Computed values

| crystal | space group | method | remark | E_form [eV atom⁻¹] |
|---|---|---|---|---|
| Ag2YB2C | I4/mmm, #139 | PBE | doubtful: it includes the strain energy of another functional's geometry | -0.07 |
| NbSiC2 | P-4m2, #115 | LDA | - | 0.25 |
| Hf2CN | R3m, #160 | AM05 | doubtful: it includes the strain energy of another functional's geometry | -0.94 |
| niobium vanadium carbide NbVC | P3m1, #156 | r²SCAN | - | -0.55 |
| Nb2TiCN2 | I4/mmm, #139 | r²SCAN | - | -1.21 |
| titanium niobium nitride TiNb2N3 | P-6m2, #187 | r²SCAN | - | -1.42 |
| ScCu2 | I4/mmm | r²SCAN | - | -0.26 |
| titanium zirconium carbide Ti2ZrC3 | I4/mmm, #139 | LDA | - | -0.85 |
| aluminum vanadium carbide AlVC2 | R-3m, #166 | PBEsol | - | -0.03 |
| half-Heusler BiNiMg | - | LDA | - | -0.27 |
| silver thallium selenide AgTlSe2 | I-42d, #122 | PBEsol | - | -0.15 |
| Ni-Cu-Sn compound NiCuSn2 | P-3m1, #164 | SevenNet-0 (machine-learned potential) | - | -0.16 |